1. MoGaO4F(100) slab in P4/nmm, 10.2 Å thick film: r²SCAN calculated smallest direct gap 3.489 eV
2. InGaPAs in Pmm2, (010) surface, 10.2 Å film: GGA-PBEsol calculated smallest direct gap 0.807 eV
3. carbon(111) slab in Fd-3m, H-passivated thin film, t = 6.2 Å: SCAN calculated smallest direct gap 3.396 eV [lab value: bulk C (diamond, Fd-3m): smallest direct gap = 7.4 eV (300 K)]
4. Sn2SrCs2S4(110) slab in C2/m, 7.9 Å thick film: HISS+SOC calculated smallest direct gap 2.429 eV
5. Y4ScAs5 in I4/m, (100) surface, 9.0 Å film: r²SCAN calculated smallest direct gap 0.588 eV
6. barium tellurate(001) slab in P21/c, 20.3 Å thick film: HSE calculated smallest direct gap 4.287 eV
7. InGeTe3 in P-31m: LDA calculated smallest direct gap 0.570 eV
8. ZnSnTe2 in P63mc: evGW0@PBEsol calculated smallest direct gap 0.686 eV
9. Zn4CdMgO6, (100) slab, ~13 Å slab cut parallel to the {001} planes of the tetragonal parent structure: HSE calculated smallest direct gap 2.315 eV
10. NbSe2Cl2 in P-1, two-dimensional structure, 1-layer: HSE12 calculated smallest direct gap 2.479 eV
11. InHBr in C2/m, (001) surface, 8.9 Å film: HSE03 calculated smallest direct gap 3.090 eV
12. ordered ReS0.5SeTe0.5 in P-1, two-dimensional structure, 2 ML: HISS calculated smallest direct gap 2.071 eV, hole mass (harmonic mean over directions) 0.736 m_e